Crystal & Case & Method & Remark & Result \\
\hline
gas-phase reaction ZnMe2 + HF → ZnMeF + CH4 & - & transition-state theory on ωB97M-V//PBE0-D3(BJ) & not checked against measurements; the barrier from the reactants' complex may be much higher & log10 of the rate per molecule in s⁻¹ under 100 Pa of the co-reactant (200 °C) -0.3; log10 of the rate per molecule in s⁻¹ under 100 Pa of the co-reactant (300 °C) 0.4; log10 of the rate per molecule in s⁻¹ under 100 Pa of the co-reactant (400 °C) 1.0 \\
the gas-phase reaction AsMe3 + NH3 → AsMe2(NH2) + CH4 & - & transition-state theory on PBE0-D3(BJ) & not checked against measurements; the barrier from the reactants' complex may be much higher & log10 of the rate per molecule in s⁻¹ under 100 Pa of the co-reactant (200 °C) -23.8; log10 of the rate per molecule in s⁻¹ under 100 Pa of the co-reactant (300 °C) -19.0; log10 of the rate per molecule in s⁻¹ under 100 Pa of the co-reactant (400 °C) -15.7 \\
the gas-phase reaction Mn(EtCp)2 + H2O → Mn(EtCp)(OH) + EtCpH & - & transition-state theory on PBE0-D3(BJ) & not checked against measurements; a ground state's spin is unsure; the products need a change of spin; the barrier from the reactants' complex may be much higher & log10 of the rate per molecule in s⁻¹ under 100 Pa of the co-reactant (200 °C) -13.4; log10 of the rate per molecule in s⁻¹ under 100 Pa of the co-reactant (300 °C) -10.6; log10 of the rate per molecule in s⁻¹ under 100 Pa of the co-reactant (400 °C) -8.6 \\
gas-phase reaction HfH4 + NH3 → HfH3(NH2) + H2 & - & transition-state theory on CCSD(T)//PBE0-D3(BJ) & not checked against measurements; the reactants first form a complex; the barrier from the reactants' complex may be much higher & log10 of the rate per molecule in s⁻¹ under 100 Pa of the co-reactant (200 °C) 6.1; log10 of the rate per molecule in s⁻¹ under 100 Pa of the co-reactant (300 °C) 5.8; log10 of the rate per molecule in s⁻¹ under 100 Pa of the co-reactant (400 °C) 5.6 \\
gas-phase reaction W(OiPr)6 + H2O → W(OH)(OiPr)5 + iPrOH & - & transition-state theory on ωB97M(2)//PBE0-D3(BJ) & not checked against measurements; the barrier from the reactants' complex may be much higher & log10 of the rate per molecule in s⁻¹ under 100 Pa of the co-reactant (200 °C) -8.3; log10 of the rate per molecule in s⁻¹ under 100 Pa of the co-reactant (300 °C) -6.5; log10 of the rate per molecule in s⁻¹ under 100 Pa of the co-reactant (400 °C) -5.2 \\
the gas-phase reaction AlMe2(OiPr) + H2O → AlMe2(OH) + iPrOH & - & transition-state theory on PBE0-D3(BJ) & not checked against measurements; the saddle lies below the separated products; the reactants first form a complex; the barrier from the reactants' complex may be much higher; at the collision or kT/h limit & log10 of the rate per molecule in s⁻¹ under 100 Pa of the co-reactant (300 °C) 6.9 \\
gas-phase reaction ZrCl4 + H2O → ZrCl3(OH) + HCl & - & transition-state theory on ωB97M-V//PBE0-D3(BJ) & not checked against measurements; the barrier from the reactants' complex may be much higher & log10 of the rate per molecule in s⁻¹ under 100 Pa of the co-reactant (200 °C) 1.8; log10 of the rate per molecule in s⁻¹ under 100 Pa of the co-reactant (300 °C) 2.1; log10 of the rate per molecule in s⁻¹ under 100 Pa of the co-reactant (400 °C) 2.3 \\
gas-phase reaction SiMe(NMe2)3 + HF → SiMeF(NMe2)2 + HNMe2 & - & transition-state theory on ωB97M(2)//PBE0-D3(BJ) & not checked against measurements; the barrier from the reactants' complex may be much higher & log10 of the rate per molecule in s⁻¹ under 100 Pa of the co-reactant (200 °C) -0.5; log10 of the rate per molecule in s⁻¹ under 100 Pa of the co-reactant (300 °C) -0.1; log10 of the rate per molecule in s⁻¹ under 100 Pa of the co-reactant (400 °C) 0.3 \\
gas-phase reaction SnMe4 + HF → SnMe3F + CH4 & - & transition-state theory on PBE0-D3(BJ) & not checked against measurements; the barrier from the reactants' complex may be much higher & log10 of the rate per molecule in s⁻¹ under 100 Pa of the co-reactant (200 °C) -5.5; log10 of the rate per molecule in s⁻¹ under 100 Pa of the co-reactant (300 °C) -3.9; log10 of the rate per molecule in s⁻¹ under 100 Pa of the co-reactant (400 °C) -2.8 \\
gas-phase reaction PBr3 + NH3 → PBr2(NH2) + HBr & - & transition-state theory on PBE0-D3(BJ) & not checked against measurements; the barrier from the reactants' complex may be much higher & log10 of the rate per molecule in s⁻¹ under 100 Pa of the co-reactant (200 °C) 0.3; log10 of the rate per molecule in s⁻¹ under 100 Pa of the co-reactant (300 °C) 0.7; log10 of the rate per molecule in s⁻¹ under 100 Pa of the co-reactant (400 °C) 1.0 \\
the gas-phase reaction AlCl3 + H2O → AlCl2(OH) + HCl & - & transition-state theory on r2SCAN-D4//ωB97M-V & not checked against measurements; the saddle lies below the separated products; the reactants first form a complex; the barrier from the reactants' complex may be much higher & log10 of the rate per molecule in s⁻¹ under 100 Pa of the co-reactant (200 °C) 5.7; log10 of the rate per molecule in s⁻¹ under 100 Pa of the co-reactant (300 °C) 5.8; log10 of the rate per molecule in s⁻¹ under 100 Pa of the co-reactant (400 °C) 5.5 \\
gas-phase reaction NbF5 + SiH4 → NbHF4 + SiH3F & - & transition-state theory on r2SCAN-D4//PBE0-D3(BJ) & not checked against measurements & log10 of the rate per molecule in s⁻¹ under 100 Pa of the co-reactant (200 °C) -5.0; log10 of the rate per molecule in s⁻¹ under 100 Pa of the co-reactant (300 °C) -3.6; log10 of the rate per molecule in s⁻¹ under 100 Pa of the co-reactant (400 °C) -2.6 \\
gas-phase reaction Ta(NMe2)5 + H2 → TaH(NMe2)4 + HNMe2 & - & transition-state theory on r2SCAN-D4//PBE0-D3(BJ) & not checked against measurements & log10 of the rate per molecule in s⁻¹ under 100 Pa of the co-reactant (200 °C) -5.4; log10 of the rate per molecule in s⁻¹ under 100 Pa of the co-reactant (300 °C) -3.8; log10 of the rate per molecule in s⁻¹ under 100 Pa of the co-reactant (400 °C) -2.7 \\
gas-phase reaction W(NtBu)2(NMe2)2 + HF → W(NtBu)2F(NMe2) + HNMe2 & - & transition-state theory on PBE0-D3(BJ) & not checked against measurements; the reactants first form a complex; the barrier from the reactants' complex may be much higher & log10 of the rate per molecule in s⁻¹ under 100 Pa of the co-reactant (200 °C) 4.5; log10 of the rate per molecule in s⁻¹ under 100 Pa of the co-reactant (300 °C) 4.0; log10 of the rate per molecule in s⁻¹ under 100 Pa of the co-reactant (400 °C) 3.7 \\
gas-phase reaction Ir(EtCp)(chd) + H2 → IrH(chd) + EtCpH & chd: 1,3-cyclohexadiene & transition-state theory on ωB97M(2)//PBE0-D3(BJ) & not checked against measurements; the saddle lies below the separated products; oxidative addition wasn't searched & log10 of the rate per molecule in s⁻¹ under 100 Pa of the co-reactant (200 °C) -19.9; log10 of the rate per molecule in s⁻¹ under 100 Pa of the co-reactant (300 °C) -14.6; log10 of the rate per molecule in s⁻¹ under 100 Pa of the co-reactant (400 °C) -10.8 \\
gas-phase reaction PI3 + NH3 → PI2(NH2) + HI & - & transition-state theory on CCSD(T)//PBE0-D3(BJ) & not checked against measurements; the barrier from the reactants' complex may be much higher & log10 of the rate per molecule in s⁻¹ under 100 Pa of the co-reactant (200 °C) -1.4; log10 of the rate per molecule in s⁻¹ under 100 Pa of the co-reactant (300 °C) -0.6; log10 of the rate per molecule in s⁻¹ under 100 Pa of the co-reactant (400 °C) -0.1 \\
gas-phase reaction TaH5 + H2O → TaH4(OH) + H2 & - & transition-state theory on r2SCAN-D4//PBE0-D3(BJ) & not checked against measurements; the reactants first form a complex; the barrier from the reactants' complex may be much higher; at the collision or kT/h limit & log10 of the rate per molecule in s⁻¹ under 100 Pa of the co-reactant (200 °C) 7.0; log10 of the rate per molecule in s⁻¹ under 100 Pa of the co-reactant (300 °C) 6.9; log10 of the rate per molecule in s⁻¹ under 100 Pa of the co-reactant (400 °C) 6.9 \\
the gas-phase reaction Ta(NMe2)5 + NH3 → Ta(NH2)(NMe2)4 + HNMe2 & - & transition-state theory on ωB97M(2)//PBE0-D3(BJ) & not checked against measurements; the barrier from the reactants' complex may be much higher & log10 of the rate per molecule in s⁻¹ under 100 Pa of the co-reactant (200 °C) -0.7; log10 of the rate per molecule in s⁻¹ under 100 Pa of the co-reactant (300 °C) -0.3; log10 of the rate per molecule in s⁻¹ under 100 Pa of the co-reactant (400 °C) 0.0 \\
the gas-phase reaction TaCl5 + NH3 → TaCl4(NH2) + HCl & - & transition-state theory on CCSD(T)//PBE0-D3(BJ) & not checked against measurements; the barrier from the reactants' complex may be much higher & log10 of the rate per molecule in s⁻¹ under 100 Pa of the co-reactant (200 °C) -0.2; log10 of the rate per molecule in s⁻¹ under 100 Pa of the co-reactant (300 °C) 0.3; log10 of the rate per molecule in s⁻¹ under 100 Pa of the co-reactant (400 °C) 0.7 \\
gas-phase reaction Ir(acac)(cod) + H2 → IrH(cod) + Hacac & acac: acetylacetonato, cod: 1,5-cyclooctadiene & transition-state theory on ωB97M-V & not checked against measurements; the saddle lies below the separated products; oxidative addition wasn't searched & log10 of the rate per molecule in s⁻¹ under 100 Pa of the co-reactant (200 °C) -9.6; log10 of the rate per molecule in s⁻¹ under 100 Pa of the co-reactant (300 °C) -5.9; log10 of the rate per molecule in s⁻¹ under 100 Pa of the co-reactant (400 °C) -4.3 \\
gas-phase reaction Bi(NMe2)3 + NH3 → Bi(NH2)(NMe2)2 + HNMe2 & - & transition-state theory on ωB97M(2)//PBE0-D3(BJ) & not checked against measurements; the barrier from the reactants' complex may be much higher & log10 of the rate per molecule in s⁻¹ under 100 Pa of the co-reactant (200 °C) -4.4; log10 of the rate per molecule in s⁻¹ under 100 Pa of the co-reactant (300 °C) -3.1; log10 of the rate per molecule in s⁻¹ under 100 Pa of the co-reactant (400 °C) -2.2 \\
gas-phase reaction NbCl5 + SiH4 → NbHCl4 + SiH3Cl & - & transition-state theory on ωB97M(2)//PBE0-D3(BJ) & not checked against measurements & log10 of the rate per molecule in s⁻¹ under 100 Pa of the co-reactant (200 °C) -5.4; log10 of the rate per molecule in s⁻¹ under 100 Pa of the co-reactant (300 °C) -3.9; log10 of the rate per molecule in s⁻¹ under 100 Pa of the co-reactant (400 °C) -2.8 \\
gas-phase reaction MoOCl4 + NH3 → MoOCl3(NH2) + HCl & - & transition-state theory on CCSD(T)//ωB97M-V & not checked against measurements; the barrier from the reactants' complex may be much higher & log10 of the rate per molecule in s⁻¹ under 100 Pa of the co-reactant (200 °C) -4.6; log10 of the rate per molecule in s⁻¹ under 100 Pa of the co-reactant (300 °C) -3.4; log10 of the rate per molecule in s⁻¹ under 100 Pa of the co-reactant (400 °C) -2.5 \\
gas-phase reaction BMe3 + HF → BMe2F + CH4 & - & transition-state theory on PBE0-D3(BJ) & not checked against measurements; the barrier from the reactants' complex may be much higher & log10 of the rate per molecule in s⁻¹ under 100 Pa of the co-reactant (200 °C) -5.0; log10 of the rate per molecule in s⁻¹ under 100 Pa of the co-reactant (300 °C) -3.6; log10 of the rate per molecule in s⁻¹ under 100 Pa of the co-reactant (400 °C) -2.6 \\